Task: estimate the LDA result for Ge2O8SiSn (space group P2/m, no. 10) (remark: doubtful: it includes the strain energy of another functional's geometry).
Answer: energy of formation -2.24 eV per atom

Q: What does HSE06 give for AlCaN3Si (space group P21, no. 4)?
A: The lowest optical phonon at the zone centre (negative if imaginary) is 184.8 cm⁻¹.

Task: estimate the LDA result for FeNbTi2V2 (space group C2/m, no. 12) (ε_biax = -4.5% in the (100) plane).
Answer: density of states within about 0.2 eV of the Fermi level 0.918 states/eV per atom

Task: estimate the PET-OMat-S (machine-learned potential) result for Al2As4Sr3 (space group C2/c, no. 15) (ε_biax = -0.75% in the (100) plane).
Answer: volume 27.2 Å³ per atom

Task: estimate the WC result for GeTiZr (space group Pmm2, no. 25) (remark: doubtful: it includes the strain energy of another functional's geometry).
Answer: energy of formation -0.65 eV per atom

Task: estimate the PBEsol+U result for CaFeOS (space group P21, no. 4).
Answer: net moment 0.00 μB per atom

Q: What does PBEsol give for InPdSn (space group P63mc, no. 186) (remark: without LO-TO splitting)?
A: The top optical phonon is 165 cm⁻¹.

Task: estimate the AM05 result for GaInSTe (space group Pm, no. 6) (remark: doubtful: it includes the strain energy of another functional's geometry).
Answer: energy of formation -0.33 eV per atom

Task: estimate the HSEsol result for As2Cd2CsK (space group P4mm, no. 99).
Answer: calculated smallest direct gap 0.765 eV

Q: What does LDA give for Ge2In2STe4 (space group P-3m1)?
A: The lowest optical phonon at the zone centre (negative if imaginary) is -100.2 cm⁻¹.

Task: estimate the PBEsol result for Ga2NiSe4 (space group I-42m, no. 121).
Answer: density 5.484 g/cm³, mean distance to the nearest neighbour 2.352 Å, lattice constant a 5.304 Å and mean distance from the Ni site to its 4 nearest neighbours 2.324 Å

Q: What does HSE06 give for I2KO6Rb (space group Pm, no. 6)?
A: The calculated smallest direct gap is 3.966 eV.

Q: What does PET-OMat-S+D3(BJ) (machine-learned potential) give for Be3HgTe6Zn2 (space group P3m1, no. 156)?
A: The shear modulus (Hill average) is 24.69 GPa, the Young's modulus (Hill average) is 63.68 GPa, the elastic constant C11 is 79.81 GPa, the elastic constant C12 is 33.64 GPa, the elastic constant C13 is 28.46 GPa and the elastic constant C33 is 117.9 GPa.

Task: estimate the HSE06 result for SbYZn5 (space group P4/mmm, no. 123).
Answer: energy of formation -0.11 eV per atom

Q: What does WC give for D022 Ni3V ([100]–[001] shear strain: +2.25%)?
A: The calculated band gap is 0.00 eV.

Q: What does MS-B86bl give for ordered Hg0.5Zn0.5O (space group R3m, no. 160)?
A: The energy of formation is -0.59 eV per atom.